Formula & Symmetry & Case & Method & Remark & Result \\
\hline
baddeleyite (ZrO2) & - & nitrogen interstitial, net spin 1 μB at charge -2 and 0 μB at charge -3 & HISS & one charge is never the lowest (negative U); the carrier changes its orbital on the way; the host also self-traps holes; such barriers missed their lab check, and real ones can be far lower & Marcus barrier for hole capture in charge state -3 0.39 eV \\
alpha-quartz SiO2 & No. 154 & complex formed by the silicon vacancy and the hydrogen interstitial, net spin 0 μB at charge -1 and 1 μB at charge -2 & HISS & a lower electronic state was found; one charge is never the lowest (negative U); one vibration describes it poorly; from an extrapolated curve; such barriers missed their lab check, and real ones can be far lower & Marcus barrier for electron capture in charge state -1 0.04 eV \\
ordered Hf0.5Zr0.5O2 & No. 7 & complex formed by a substitutional aluminum impurity at the zirconium site and the hydrogen interstitial, net spin 1 μB at charge -1 and 0 μB at charge -2, in a metastable form at charge -2 & HISS & one charge is never the lowest (negative U); from an extrapolated curve; such barriers missed their lab check, and real ones can be far lower & Marcus barrier for electron capture in charge state -1 0.20 eV \\
monoclinic Ga2O3 & - & complex formed by a substitutional calcium impurity at the gallium site and the gallium vacancy, on the Ga site with 4 O neighbours at a mean 1.84 Å and the Ga site with 4 O neighbours at a mean 1.84 Å, net spin 3 μB at charge +3 and 4 μB at charge +2 & hybrid DFT (HSE06) & it has rearranged away from the named sites; the same atoms are lower as another defect; the spin is unsure; one charge is never the lowest (negative U); one vibration describes it poorly; the host also self-traps holes; from an extrapolated curve; such barriers missed their lab check, and real ones can be far lower & Marcus barrier for hole capture in charge state +2 0.68 eV \\
alpha-Al2O3 & R-3c & Ni on Al's site, net spin 1 μB at charge 0 and 2 μB at charge -1 & HISS & such barriers missed their lab check, and real ones can be far lower & Marcus barrier for hole capture in charge state -1 0.17 eV \\
monoclinic HfO2 & - & complex formed by a substitutional sulfur impurity at the oxygen site and the hydrogen interstitial, on the O site with 3 Hf neighbours at a mean 2.08 Å, net spin 1 μB at charge 0 and 0 μB at charge -1 & DD-r²SCAN & one charge is never the lowest (negative U); such barriers missed their lab check, and real ones can be far lower & Marcus barrier for electron capture in charge state 0 0.35 eV \\
cubic Sc2O3 & Ia-3 & F on O's site, net spin 1 μB at charge 0 and 0 μB at charge -1 & DFT (r2SCAN) & one charge would lose its carrier to a band; from an extrapolated curve; such barriers missed their lab check, and real ones can be far lower & Marcus barrier for electron capture in charge state 0 0.25 eV \\
wurtzite ZnO & - & substitutional chromium impurity at the zinc site, net spin 2 μB at charge +2 and 3 μB at charge +1 & HISS & such barriers missed their lab check, and real ones can be far lower & Marcus barrier for electron capture in charge state +2 0.04 eV; classical hole capture barrier at charge +1 from the configuration coordinate diagram 0.01 eV; Marcus barrier for hole capture in charge state +1 0.00 eV \\
zinc-blende BAs & - & substitutional antimony impurity at the boron site, net spin 0 μB at charge +2 and 1 μB at charge +1 & HISS & such barriers missed their lab check, and real ones can be far lower & Marcus barrier for electron capture in charge state +2 1.44 eV \\
4H-SiC & - & complex formed by a substitutional chlorine impurity at the carbon site and the hydrogen interstitial, on the quasi-cubic site of C, net spin 0 μB at charge +2 and 1 μB at charge +1 & DFT (r2SCAN) & other motions may carry the capture; the carrier moves to other atoms on the way, and a lower barrier may exist; depends on the cell's size; such barriers missed their lab check, and real ones can be far lower & Marcus barrier for electron capture in charge state +2 0.04 eV \\
wurtzite AlN & P63mc & Pt on Al's site, net spin 3 μB at charge 0 and 2 μB at charge -1 & hybrid DFT (HSE06) & such barriers missed their lab check, and real ones can be far lower & Marcus barrier for electron capture in charge state 0 1.89 eV; classical hole capture barrier at charge -1 from the configuration coordinate diagram 2.27 eV; Marcus barrier for hole capture in charge state -1 2.00 eV \\
cubic Y2O3 & Ia-3 & vacancy of Y, on the Y site with 6 O neighbours at a mean 2.28 Å, net spin 0 μB at charge -1 and 1 μB at charge -2, in a metastable form at charge -2 & hybrid DFT (HSE06) & one charge is never the lowest (negative U); a lower electronic state was found; one vibration describes it poorly; the host also self-traps holes; from an extrapolated curve; such barriers missed their lab check, and real ones can be far lower & Marcus barrier for hole capture in charge state -2 0.18 eV \\
zinc-blende GaP & - & substitutional platinum impurity at the gallium site, net spin 0 μB at charge -1 and 1 μB at charge -2 & HISS & the spin is unsure; a lower electronic state was found; other motions may carry the capture; the carrier changes its orbital on the way; such barriers missed their lab check, and real ones can be far lower & Marcus barrier for hole capture in charge state -2 1.65 eV \\
rutile SnO2 & No. 136 & substitutional cadmium impurity at the tin site, net spin 2 μB at charge 0 and 1 μB at charge -1 & HISS & such barriers missed their lab check, and real ones can be far lower & Marcus barrier for electron capture in charge state 0 0.28 eV; Marcus barrier for hole capture in charge state -1 0.03 eV \\
diamond cubic Si & Fd-3m & interstitial Ru, net spin 1 μB at charge +1 and 2 μB at charge 0 & hybrid DFT (HSE06) & such barriers missed their lab check, and real ones can be far lower & Marcus barrier for hole capture in charge state 0 0.06 eV \\
Si2N2O & No. 36 & substitutional copper impurity at the silicon site, net spin 2 μB at charge -1 and 1 μB at charge -2 & hybrid DFT (HSE06) & such barriers missed their lab check, and real ones can be far lower & Marcus barrier for hole capture in charge state -2 1.28 eV \\